Computed values

Q: What does r²SCAN give for the (11-20) surface of magnesium cadmium mercury telluride (MgCd₂HgTe₄) (space group P3m1) (9.2 Å slab)?
A: The VBM depth below vacuum is 5.65 eV.

Task: estimate the LDA result for the (010) surface of magnesium copper indium telluride (MgCuInTe₃) (space group Cm) (6.6 Å slab).
Answer: VBM depth below vacuum 5.13 eV

Q: What does HISS give for the (010) surface of gold gallium telluride (AuGaTe₃) (space group P-1) (6.4 Å slab)?
A: The VBM depth below vacuum is 4.98 eV.

Task: estimate the HISS result for the (010) surface of SrCuCo2F8 (space group Cmmm) (7.2 Å film).
Answer: VBM depth below vacuum 8.11 eV

Task: estimate the HSE06 result for strontium hexafluorogermanate(110) (space group Fm-3m) (14.9 Å slab).
Answer: VBM depth below vacuum 9.51 eV

Task: estimate the rev-vdW-DF2 result for the (010) surface of gold gallium sulfide (AuGaS₂) (space group Cc) (8.4 Å slab).
Answer: VBM depth below vacuum 5.91 eV

Q: What does MS-B86bl give for the (100) surface of scandium gold oxide (Sc₃AuO₆) (space group P-1) (6.4 Å slab)?
A: The VBM depth below vacuum is 5.74 eV.

Q: What does r²SCAN give for the (100) surface of cesium gold hydride (CsAuH₃) (space group I4/mmm) (9.3 Å slab)?
A: The VBM depth below vacuum is 5.47 eV.

Q: What does r²SCAN give for the (100) surface of beryllium zinc tin arsenide (BeZnSn₂As₄) (space group I-42m) (11.5 Å slab)?
A: The VBM depth below vacuum is 4.52 eV.

Q: What does mBEEF give for a nanosheet of TaSe₂H (space group R3m) (3-layer) (remark: doubtful)?
A: The VBM depth below vacuum is 6.07 eV.

Task: estimate the MS1 result for the (010) surface of Mg2Pb2Se3Te (space group P1) (4.2 Å film).
Answer: VBM depth below vacuum 5.26 eV

Q: What does HSE06 give for the (11-20) surface of potassium indium oxide (KInO₂) (space group P6₃/mmc) (8.3 Å slab)?
A: The VBM depth below vacuum is 4.85 eV.

Task: estimate the r²SCAN+rVV10 result for the (010) surface of bismuth gallium oxide (BiGaO₃) (space group Pmc2₁) (17.6 Å slab).
Answer: VBM depth below vacuum 5.49 eV

Q: What does r²SCAN give for the (11-20) surface of MgCd2SSe2 (space group P3m1) (9.7 Å film)?
A: The VBM depth below vacuum is 5.08 eV.

Q: What does BLYP give for the (11-20) surface of potassium bismuth selenide (KBiSe₂) (space group R3m) (8.4 Å slab)?
A: The VBM depth below vacuum is 4.26 eV.

Q: What does WC give for the (110) surface of hafnium tungsten oxide (HfWO₄) (space group I4₁md) (7.2 Å slab)?
A: The VBM depth below vacuum is 4.09 eV.

Q: What does HSEsol give for the (110) surface of yttrium scandium indium nitride (Y₂ScInN₄) (space group Pmm2) (8.4 Å slab)?
A: The VBM depth below vacuum is 3.72 eV.

Task: estimate the HSE06 result for red lead(100) (space group Pbam) (6.8 Å slab).
Answer: VBM depth below vacuum 6.75 eV

Task: estimate the r²SCAN+rVV10 result for the (11-20) surface of MgPbS2 (space group R-3m) (5.8 Å film).
Answer: VBM depth below vacuum 4.45 eV

Q: What does HSE06 give for Ga₄InP₄As(010) (space group Cm) (7.9 Å slab)?
A: The VBM depth below vacuum is 5.72 eV.

Q: What does r²SCAN give for a neutral zinc-on-cadmium antisite in a sheet of cadmium zinc selenide (CdZn₂Se₃) (36-atom supercell)?
A: The VBM depth below vacuum is 6.30 eV.

Q: What does rSCAN give for the (101) surface of RbSrSb (space group P4/nmm) (9.3 Å film)?
A: The VBM depth below vacuum is 2.93 eV.

Q: What does r²SCAN+rVV10 give for a sheet of W2S3Te (remark: doubtful)?
A: The VBM depth below vacuum is 6.03 eV.

Task: estimate the rVV10 result for a nanosheet of Mo₃WSe₄Te₄ (space group Cm) (1-layer) (remark: doubtful).
Answer: VBM depth below vacuum 5.56 eV